KRbH$_2$I$_4$ in I422, I422 ordered phase, 33% dissimilar pairs
functional: HSE06 hybrid DFT
energy relative to the I422 order with 100% unlike pairs: -0.842 meV/atom